1. BAsO$_4$(100) (I$\bar{4}$) with a La$_2$SiO$_5$(010) (P2$_1$/c) overlayer: r²SCAN+rVV10 work of interfacial separation 0.711 J/m², shortest nearest-neighbor distance across the interface 1.42 Å, potential step due to the interface dipole -1.15 eV
2. P4/mmm FePt(100) on C2/c SrAl4O7(001), fit 3: r²SCAN+rVV10 (remark: this method failed a lab check: work of separation) work of interfacial separation 1.38 J/m²
3. MgS(100) (Fm$\bar{3}$m) with a BeSe(100) (F$\bar{4}$3m) overlayer: r²SCAN+rVV10 work of interfacial separation 1.00 J/m², shortest nearest-neighbor distance across the interface 2.10 Å, potential step due to the interface dipole 1.11 eV
4. Co$_2$MnSn(111) (Fm$\bar{3}$m) with an In(101) (I4/mmm) overlayer: r²SCAN+rVV10 work of interfacial separation 3.27 J/m², shortest nearest-neighbor distance across the interface 2.57 Å, junction contact potential -0.157 eV
5. InSe(0001) (P6$_3$/mmc) with a WP$_2$(010) (Cmc2$_1$) overlayer: r²SCAN+rVV10 (remark: this method failed a lab check: work of separation) work of interfacial separation 0.268 J/m²
6. SrTiO$_3$(100) (Pm$\bar{3}$m) with a MgIn$_2$S$_4$(100) (Fd$\bar{3}$m) overlayer: r²SCAN+rVV10 work of interfacial separation 0.621 J/m², shortest nearest-neighbor distance across the interface 2.16 Å, potential step due to the interface dipole 1.16 eV
7. InSe(0001) (P$\bar{6}$m2) with a Pr$_2$O$_2$Se(0001) (P$\bar{3}$m1) overlayer: r²SCAN+rVV10 work of interfacial separation 0.444 J/m², shortest nearest-neighbor distance across the interface 3.36 Å, potential step due to the interface dipole 0.192 eV
8. TiAlN$_2$(001) (P4/mmm) [rock salt (100)] with a Zr(10$\bar{1}$1) (P6$_3$/mmc) overlayer: r²SCAN+rVV10 work of interfacial separation 3.19 J/m², shortest nearest-neighbor distance across the interface 2.38 Å, junction contact potential 2.17 eV